DFT results

ordered Sn0.2Si0.8C (space group P3m1) by GFN1-xTB (tight binding) => lowest q = 0 optical phonon frequency ν_opt (minus sign if imaginary) 87.65 cm-1
Mn3Fe3Si2 (space group P-6m2) by PET-OMat-S (machine-learned potential) => lowest q = 0 optical phonon frequency ν_opt (minus sign if imaginary) 127.8 cm-1
CaNaO2 (space group P4/mmm) by SevenNet-0 (machine-learned potential) => lowest q = 0 optical phonon frequency ν_opt (minus sign if imaginary) 150.8 cm-1
FePd3 (space group Pmmm) by GGA-PBEsol => lowest q = 0 optical phonon frequency ν_opt (minus sign if imaginary) 97.66 cm-1
CuPt-ordered In0.5Ga0.5P (space group R3m) by CHGNet 0.3.0 (machine-learned potential) => lowest q = 0 optical phonon frequency ν_opt (minus sign if imaginary) 48.13 cm-1
ZrSi2C3 (space group P3m1) by SevenNet-0 (machine-learned potential) => lowest q = 0 optical phonon frequency ν_opt (minus sign if imaginary) 36.36 cm-1
In3ScN4 (space group P-43m) by GGA-PBE => lowest q = 0 optical phonon frequency ν_opt (minus sign if imaginary) 113.0 cm-1
KGeI3 (space group Pm-3m) by DFT-LDA => lowest q = 0 optical phonon frequency ν_opt (minus sign if imaginary) -36.13 cm-1
gamma-KNO3 by GGA-PBE => lowest q = 0 optical phonon frequency ν_opt (minus sign if imaginary) 68.95 cm-1, orientationally averaged electronic relative permittivity ε_r,∞ 2.133, long-wavelength index of refraction (isotropic average) 1.460, refractive index difference n_e − n_o -0.202 [lab value: KNO3 (Pnma): refractive index 1.335 (at 589 nm, lower of two listed indices); KNO3 (niter, Pnma): size of the birefringence 0.172 (single crystal, at 589 nm)]
CuScSe2 (space group I-42d) by PET-OMat-S (machine-learned potential) => lowest q = 0 optical phonon frequency ν_opt (minus sign if imaginary) 49.19 cm-1
NiTiSb (space group F-43m), on the lattice of NiMnSb by GGA-PBEsol => lowest q = 0 optical phonon frequency ν_opt (minus sign if imaginary) 225.4 cm-1
Cu3TeS3Cl (space group R3m), biaxial ε_∥ = +0.8%, (0001) plane by SevenNet-0 (machine-learned potential) => lowest q = 0 optical phonon frequency ν_opt (minus sign if imaginary) 40.27 cm-1
In3SbSe3Te3 (space group Pm) by r²SCAN+rVV10 => lowest q = 0 optical phonon frequency ν_opt (minus sign if imaginary) 34.16 cm-1
wurtzite CdS (space group P63mc), applied [0001]–[1-100] shear of +4.5% by Stillinger-Weber (force field) => lowest q = 0 optical phonon frequency ν_opt (minus sign if imaginary) 95.64 cm-1
InGaPAs (space group P-4m2), biaxial ε_∥ = -2.4%, (110) plane by GFN1-xTB (tight binding) => lowest q = 0 optical phonon frequency ν_opt (minus sign if imaginary) 31.70 cm-1
trigonal Te by AM05 => lowest q = 0 optical phonon frequency ν_opt (minus sign if imaginary) 78.90 cm-1
ordered RbBr0.75Cl0.25 (space group Im-3m) by r²SCAN+D4 => lowest q = 0 optical phonon frequency ν_opt (minus sign if imaginary) 30.39 cm-1, orientationally averaged electronic relative permittivity ε_r,∞ 2.702, long-wavelength index of refraction (isotropic average) 1.644, refractive index difference n_e − n_o 0.000
WHfSi2O8 (space group Pm) by CHGNet 0.3.0 (machine-learned potential) => lowest q = 0 optical phonon frequency ν_opt (minus sign if imaginary) 81.46 cm-1
hexagonal LaBr3 by PET-MAD-S 1.6 (machine-learned potential) => lowest q = 0 optical phonon frequency ν_opt (minus sign if imaginary) 74.52 cm-1
ordered Mg0.5Hg0.5S (space group P-4m2), (001) plane strained biaxially by -3.6%, remaining dimensions unchanged by GGA-PBEsol => lowest q = 0 optical phonon frequency ν_opt (minus sign if imaginary) 23.75 cm-1
NbMnCoAl (space group F-43m), biaxial ε_∥ = -1.5%, (001) plane by r²SCAN => lowest q = 0 optical phonon frequency ν_opt (minus sign if imaginary) 236.9 cm-1
KNbO3 (space group Pm-3m), biaxial ε_∥ = -1%, (001) plane by MACE-MPA-0 (machine-learned potential) => lowest q = 0 optical phonon frequency ν_opt (minus sign if imaginary) -234.1 cm-1
LiBaScTeO6 (space group F-43m) by SevenNet-l3i5 (machine-learned potential) => lowest q = 0 optical phonon frequency ν_opt (minus sign if imaginary) -304.1 cm-1
TaWSi4 (space group Cmmm), uniaxial [001] strain of -2.25%, laterally clamped by PET-MAD-S 1.6 (machine-learned potential) => lowest q = 0 optical phonon frequency ν_opt (minus sign if imaginary) 166.2 cm-1